DFT results

DFT (PBEsol) gives Ni$_{2}$SiGe (space group Pmc2$_{1}$) an E$_{f}$ of -0.46 eV atom⁻¹.
DFT (PBEsol) gives Ga$_{3}$Sc$_{2}$AlP$_{5}$N (space group P31m) an E$_{f}$ of -0.49 eV atom⁻¹.
DFT (PBE) predicts that K$_{2}$SnTe$_{3}$ (space group Cmce) has an E$_{f}$ of -0.69 eV atom⁻¹.
PET-OMAD-S (machine-learned potential) predicts that L10 PdHg has an E$_{f}$ of -0.27 eV atom⁻¹. In experiments on it, the formation enthalpy is -11.3 kcal/mol.
PW91 gives ZrTiSi2 (space group Pmc21) (remark: doubtful: it includes the strain energy of another functional's geometry) an E$_{f}$ of -0.79 eV atom⁻¹.
rev-vdW-DF2 gives GeSb$_{2}$Se$_{2}$Te$_{2}$ (space group R3m) (remark: doubtful: it includes the strain energy of another functional's geometry) an E$_{f}$ of -0.17 eV atom⁻¹.
PET-OMAD-S (machine-learned potential) gives gallium sesquiselenide (space group R$\bar{3}$c) an E$_{f}$ of -0.40 eV atom⁻¹. In experiments on Ga2Se3 (cubic, F-43m), the formation enthalpy is -408.8 kJ/mol (298 K).
r2SCAN meta-GGA predicts that Pb$_{6}$CdHgSe$_{2}$Te$_{6}$ (space group Imm2) (remark: doubtful: it includes the strain energy of another functional's geometry) has an E$_{f}$ of -0.46 eV atom⁻¹.
DFT (PBE) gives Nb$_{3}$As$_{3}$I$_{2}$Br (space group Cm) an E$_{f}$ of -0.29 eV atom⁻¹.
DFT (PBE) predicts that InGa$_{3}$AlAs$_{5}$ (space group Imm2) has an E$_{f}$ of -0.36 eV atom⁻¹.
optB88-vdW gives BAl3N4 (space group Pm) (remark: doubtful: it includes the strain energy of another functional's geometry) an E$_{f}$ of -1.41 eV atom⁻¹.
MACE-MPA-0+D3(BJ) (machine-learned potential) predicts that an isolated sheet of WMoS$_{3}$Te (space group Pmn2$_{1}$) (1-layer) has an E$_{f}$ of -0.63 eV atom⁻¹.